Crystal, Space group, Case, Method, Result
PdAu₂Sn₄, "C2/m, no. 12", -, DFT-r2SCAN, "near-Fermi-level density of states (DOS, window half-width ≈ 0.2 eV) 0.325 states/eV per atom"
Ba₃Pd₂Cu₂(010) slab, "C2/m, no. 12", film thickness 8.7 Å, DFT-r2SCAN, "near-Fermi-level density of states (DOS, window half-width ≈ 0.2 eV) 0.542 states/eV per atom"
Y₂FeGa₆(111) slab, "Fm3̄m, no. 225", film thickness 14.8 Å, DFT-HSE06, "near-Fermi-level density of states (DOS, window half-width ≈ 0.2 eV) 0.210 states/eV per atom; spin polarization P close to the Fermi level 17.60 %; largest local spin magnetic moment μ_spin 2.805 μ_B"
Au4Ag3Sn2, C2/m, "(100) surface, 8.7 Å film", MS1, "near-Fermi-level density of states (DOS, window half-width ≈ 0.2 eV) 0.254 states/eV per atom"